DFT results

[DFT-r2SCAN] (011) twin-boundary diffusion of interstitial N in MnP-type NiSi (remark: not checked against measurements; some host atoms leave their sites in the lowest form): segregation energy referenced to the identical defect in bulk NiSi (negative values favor segregation) = -0.48 eV